r2SCAN gives Cs2SrSnI6 (space group P21/c, monoclinic) a volume of 46.8 Å³ per atom.
r2SCAN gives ScVGe (space group I4/mmm, tetragonal) a volume of 17.7 Å³ per atom.
r²SCAN+U predicts that NaNi2In3O7 (space group R-3m, rhombohedral) has a volume of 14.2 Å³ per atom.
r2SCAN predicts that ScMoSbO6 (space group P-1, triclinic) has a volume of 19.3 Å³ per atom.